Computed values

MACE-MPA-0+D3(BJ) (machine-learned potential) gives tetragonal TaScBa2O6 (space group P4/mmm, no. 123) (P4/mmm ordering, 33% unlike pairs) a mean atomic volume of 14.2 Å³ per atom.
PBE gives orthorhombic SnNiMn5Ge (space group Amm2, no. 38) (-1.5% axial strain along [001] at fixed cross-section) a N(E) within ~0.2 eV of E_F of 0.809 states/eV per atom, a spin polarization around the Fermi energy of 9.43 %, a largest local spin magnetic moment μ_spin of 1.984 Bohr magnetons, an energy relative to the unstrained structure of 2.691 meV atom⁻¹ and a stress along the uniaxial loading direction (positive for tension) of -4.370 GPa.
SevenNet-l3i5 (machine-learned potential) predicts that orthorhombic Ti4Nb5HfSi6 (space group Amm2, no. 38) has a G_H of 72.16 GPa and a polycrystalline Young's modulus (Hill) of 189.1 GPa.
LDA gives NiAs-type BiRh (space group P6_3/mmc, no. 194) a N(E) within ~0.2 eV of E_F of 0.576 states/eV per atom and an average band velocity magnitude at E_F of 7.004 10⁵ m/s.
PET-OMAD-S (machine-learned potential) predicts that rhombohedral ordered Sc0.8Ga0.2N (space group R-3m, no. 166) (in the Sc4InN5 lattice) has a lowest q = 0 optical phonon frequency ν_opt (minus sign if imaginary) of 72.43 cm^-1.
r2SCAN gives Mg3Al (space group Pm-3m) a N(E) within ~0.2 eV of E_F of 0.374 states/eV per atom and an average band velocity magnitude at E_F of 10.28 10⁵ m/s.
PBE+D3(BJ) gives orthorhombic TiF2Br2 (space group Cmmm, no. 65) (ε_biax = -0.8% in the (010) plane) a longest Ti–neighbour distance in the first coordination sphere of 1.940 Å and an out-of-plane strain normal to (010) of 0.175 %.
GW (G0W0@PBE) gives Al2Se2ClBr (space group Pmm2) (+2.4% biaxial strain in the (001) plane, other dimensions held) a computed direct band gap of 2.705 eV.
PBE predicts that rhombohedral CoAl (cobalt aluminide) (space group R-3m, no. 166) (alternating spin-up and spin-down (10-11) planes) (remark: doubtful: it includes the strain energy of another functional's geometry) has a relative energy (reference: run with ferromagnetic initial moments) of 21.76 meV per Co atom.
PBEsol gives a freestanding sheet of ordered Cd0.5Zn0.5F2 a valence band maximum below the vacuum level of 8.73 eV.
r2SCAN predicts that cubic LaK3Br6 (space group Fm-3m, no. 225) (remark: doubtful) has a hole effective mass (harmonic mean over directions) of 1.989 mₑ.
r2SCAN predicts that rhombohedral Ga2InBiO6 (space group R-3, no. 148) (R-3 ordering, 0% unlike pairs) (remark: doubtful: it includes the strain energy of another functional's geometry) has a formation enthalpy of -1.79 eV per atom.
r2SCAN gives rhombohedral ordered Mg0.5Cd0.5Sn0.5Ge0.5O3 (space group R3, no. 146) an electron band mass of 0.26 mₑ.
PBE+D2 gives a sheet of SiPH6F an electron band mass of 0.58 mₑ.
SevenNet-0 (machine-learned potential) gives monoclinic Ni2PdRuGe4 (space group Pm, no. 6) a mean atomic volume of 14.8 Å³ per atom.
PET-OMat-S (machine-learned potential) gives hexagonal YMg4Ca (space group P-6m2, no. 187) (ε_biax = -0.8% in the (0001) plane) an energy relative to the unstrained structure of 0.813 meV atom⁻¹ and an avg. in-plane stress (+ = tension) of -0.617 GPa.